Task: estimate the r2SCAN result for LuY3S4 in C2/m.
Answer: average atomic basin volume of lutetium from Bader analysis 14.3 Å3, average atomic basin volume of yttrium from Bader analysis 15.3 Å3 and average atomic basin volume of sulfur from Bader analysis 26.3 Å3

Task: estimate the r2SCAN result for YFeSi2 in P21/m.
Answer: density of states at the Fermi level 0.37 per eV per atom